First-principles data

Q: What does r2SCAN ΔSCF give for a Zr–vacancy defect pair (Zr_Si–V_O) in alpha-quartz SiO2 (charge +2, atom: Zr with 6 O at 1.89 to 2.64 Å, part of the defect) (remark: such values missed their lab check, which had only other elements; an unsure alignment)?
A: The Zr 3d core-level binding energy shift relative to substitutional Zr on the Si site in charge state 0 is 2.03 eV and the initial-state contribution to the Zr 3d core-level shift relative to substitutional Zr on the Si site in charge state 0 is 2.16 eV.

Q: What does HSE06 ΔSCF on r2SCAN+rVV10 geometries give for a surface Zn atom (bonded to 3 O, and to N of the adsorbate; 1.6 Å below the adsorbate-free surface's top heavy atom) beside intact adsorbed In(NMe2)3 on bare amorphous InGaZnO4 (coverage 0.86 per nm²) (remark: its lab check passed, but had no case like this; one small patch, and a learned potential made the glass; its calibration, in a metal, may not carry over)?
A: The Zn 2p3/2 core-electron binding energy (CEBE) from the adsorbate-free substrate's vacuum level on a scale anchored to one measured line is 1027.55 eV.

Task: estimate the r2SCAN+rVV10//rev-vdW-DF2 result for Ta(NH2)Cl5* decomposition to TaCl5* and NH2* over the N-terminated (10-11) facet of epsilon-TaN (remark: the same calculation in rev-vdW-DF2 missed its lab check; further bonds break past the saddle).
Answer: transition-state energy relative to the adsorbed reactant 0.48 eV

Task: estimate the r2SCAN on r2SCAN+rVV10 geometries result for a C atom (bonded to 2 H, C and S) of intact adsorbed EtSH on hydroxylated (-111) surface of monoclinic HfO2 with 2.3 terminal and 2.3 bridging OH groups per nm² (surface coverage 0.76 nm⁻²).
Answer: net Bader charge of the carbon atom in the ground state -0.04 e, Bader charge on C in the core-hole state, including the charge of the hole -1.08 e and increase in the adsorbate's Bader electron population with the core hole (an overestimate of the charge transfer) 0.15